Calculated properties

Task: estimate the DFT (r2SCAN) result for a (100) slab of TaNa2RbSe4 in I-42m (3.8 Å thick film).
Answer: calculated band gap 2.5 eV

Task: estimate the DFT (PBEsol) result for a (001) slab of Ga2PtCa in Cmcm (3.5 Å thick film).
Answer: calculated band gap 0.0 eV

Task: estimate the hybrid DFT (HSE06) result for AlHg2ZnSr2 in P-6m2.
Answer: calculated band gap 0.0 eV

Q: What does DFT (PBEsol) give for InZrSeS in R3m?
A: The calculated band gap is 0.0 eV.

Q: What does DFT (PBEsol) give for a (100) film of Co2N (about 8 Å thick)?
A: The calculated band gap is 0.0 eV.

Q: What does HSE12 give for the (10-10) surface of Sc2Ni3Si in P63/mmc (4.3 Å film)?
A: The calculated band gap is 0.0 eV.

Task: estimate the N12 result for a (100) slab of Sc5AsSe5 in C2/m (5.7 Å thick film).
Answer: calculated band gap 0.0 eV

Q: What does hybrid DFT (HSE06) give for a (10-10) slab of Al2GaC in P63/mmc (13.2 Å thick film)?
A: The calculated band gap is 0.0 eV.

Task: estimate the rev-vdW-DF2 result for the (100) surface of Y4AsTe3 in I4/mmm (9.0 Å film).
Answer: calculated band gap 0.0 eV

Task: estimate the PBEsol+DMFT result for GaNi2Zr2Sb in I-42d.
Answer: calculated band gap 0.5 eV

Task: estimate the HISS result for V4InC2Sb in P-6m2.
Answer: calculated band gap 0.0 eV

Q: What does r2SCAN+D3(BJ)+SOC give for a (110) slab of InAu5 in P2/m (5.7 Å thick film)?
A: The calculated band gap is 0.0 eV.

Q: What does hybrid DFT (HSE06) give for a (11-20) slab of TiZr3As4 in P3m1 (9.3 Å thick film)?
A: The calculated band gap is 0.0 eV.

Task: estimate the hybrid DFT (HSE06) result for AuCsTeSe2 in C2/c.
Answer: calculated band gap 2.0 eV

Task: estimate the HSE03 result for a nanosheet of NiMg2Br6 in C2/m (1-layer).
Answer: calculated band gap 3.4 eV

Task: estimate the r2SCAN+D3(BJ)-ATM result for the (11-20) surface of YAgAl in P-6m2 (4.6 Å film).
Answer: calculated band gap 0.0 eV

Q: What does DFT (r2SCAN) give for perovskite GaYO3?
A: The calculated band gap is 4.8 eV.

Task: estimate the hybrid DFT (HSE06) result for cotunnite-type MnF2 in Pnma (remark: not the ground state).
Answer: calculated band gap 4.5 eV
In the lab, MnF2 (rutile, P42/mnm) shows a band gap of 9.0 eV.

Task: estimate the PBEsol+D3 result for CaCu2SiSe3Te in Cm.
Answer: calculated band gap 0.9 eV

Q: What does optPBE-vdW give for a (001) slab of B1 PuSb (12.3 Å thick film)?
A: The calculated band gap is 0.0 eV.

Task: estimate the DFT (LDA) result for the (100) surface of SrNi2Si in Pmmn (7.9 Å film).
Answer: calculated band gap 0.0 eV

Q: What does hybrid DFT (HSE06) give for a (110) slab of SnPb4Te5 in I4/mmm (9.6 Å thick film)?
A: The calculated band gap is 1.1 eV.
Experiment gives Pb0.8Sn0.2Te (alloy, Fm-3m) a band gap of 0.21 eV (300 K, p-type, near-surface region, from extrapolation of capacitance curve, electrolyte capacitance-voltage).

Task: estimate the vdW-DF2 result for Sc4Y2AsS5 in P1.
Answer: calculated band gap 0.0 eV

Task: estimate the HISS result for a (100) slab of PdMg2 in I4/mcm (6.3 Å thick film).
Answer: calculated band gap 0.0 eV

Task: estimate the optPBE-vdW result for a (11-20) slab of Pd2ZrBaSb2 in P-3m1 (9.1 Å thick film).
Answer: calculated band gap 0.0 eV

Task: estimate the DFT (r2SCAN) result for RuBaAs in P4/nmm.
Answer: calculated band gap 0.0 eV

Task: estimate the DFT (LDA) result for a nanosheet of pyrophyllite dehydroxylate (Al2Si4O11) (2-layer).
Answer: calculated band gap 4.3 eV

Task: estimate the HISS+SOC result for a (001) slab of PbTe2 in Pnnm (11.8 Å thick film).
Answer: calculated band gap 0.2 eV

Q: What does MGGAC give for a (11-20) slab of NiCoIn2Sb2 in R3m (8.7 Å thick film)?
A: The calculated band gap is 0.0 eV.

Task: estimate the PBEsol+DMFT result for a (110) slab of GaPtV in I4mm (3.9 Å thick film).
Answer: calculated band gap 0.0 eV

Task: estimate the r2SCAN+rVV10 result for AlMn in Pm-3m.
Answer: calculated band gap 0.0 eV

Task: estimate the r2SCAN+D3(BJ) result for a (100) slab of Pt7ZrGe2 in I4/mmm (6.0 Å thick film).
Answer: calculated band gap 0.0 eV